Computed values

Formula; Space group; Case; Functional; Remark; Result
YBiCu2Te4; P2/m; -; r2SCAN; -; formation energy -0.59 eV per atom
pyrite-type PdSe2; -; under 2 GPa pressure; AM05; -; density of states within about 0.4 eV of the Fermi level 0.556 states/eV per atom
V3IrRh; Cmcm; -; r2SCAN; -; "density of states within about 0.4 eV of the Fermi level 0.969 states/eV per atom; energy relative to the Cmmm order -0.142 meV/atom"
Ta2MoS2Se4; P3m1; -; rev-vdW-DF2; -; density of states within about 0.2 eV of the Fermi level 0.550 states/eV per atom
LaCrCl2F4; I4/mmm; -; PBEsol; -; magnetic moment 0.38 μB per atom
RbAuTeSe2; C2/c; -; HSE12; -; computed band gap 2.22 eV
Cd3PbSe4; Pm-3m; -; r2SCAN; -; "Poisson's ratio (Hill average) 0.298; longitudinal speed of sound in a polycrystal 3.744 km/s; transverse speed of sound in a polycrystal 2.007 km/s; elastic Debye temperature 229.3 K"
ZrTi2Pd5; I4/mmm; -; HSE06; doubtful: it includes the strain energy of another functional's geometry; energy relative to the Imm2 order 12.39 meV/atom
Mo4AuGeC2; P-6m2; -; PBEsol+DMFT; -; computed band gap 0.00 eV
YC; Cmcm; -; HISS+SOC; -; computed band gap 0.00 eV
W3CrB4; Imm2; -0.75% strain applied along the [100] axis; PBEsol; -; volume 9.8 Å³ per atom
Ti3Pd5; P4/mmm; +1.2% uniaxial strain along [100]; MS2; -; computed band gap 0.00 eV